Simulation summary

1. Au3Cu intermetallic (#221), point defect Re_Cu, 1/8 substitution: r2SCAN density of states N(E) averaged over approximately EF ± 0.4 eV 0.434 states/eV per atom
2. Ca3Au2AgIn3 intermetallic (#157), neutral point defect Va_Au, 27-atom supercell: r2SCAN density of states N(E) averaged over approximately EF ± 0.4 eV 0.499 states/eV per atom
3. FeCoAl2 intermetallic (#123): rev-vdW-DF2 density of states N(E) averaged over approximately EF ± 0.4 eV 0.798 states/eV per atom, spin polarization near the Fermi level -28.24 %, max. atomic spin moment ms 0.419 μ_B
4. yttrium tungsten oxide (YWO4) (#15), point defect Hf_Y, 1/4 substitution: LDA+U density of states N(E) averaged over approximately EF ± 0.4 eV 0.503 states/eV per atom
5. Zr4IrGa (P4/mcc): optPBE-vdW density of states N(E) averaged over approximately EF ± 0.4 eV 1.233 states/eV per atom
6. fcc Fe (#225), point defect Cd_Fe, 1/27 substitution: BEEF-vdW density of states N(E) averaged over approximately EF ± 0.4 eV 1.145 states/eV per atom, spin polarization near the Fermi level -67.17 %, net magnetic moment of the simulation cell (spin only) 67.51 μ_B, max. atomic spin moment ms 2.639 μ_B
7. La3Zn2Ga intermetallic (#123), point defect Ag_Zn, 1/8 substitution: r2SCAN density of states N(E) averaged over approximately EF ± 0.4 eV 0.860 states/eV per atom
8. TaNbPt3S2Se8 (#8): MS0 density of states N(E) averaged over approximately EF ± 0.4 eV 0.312 states/eV per atom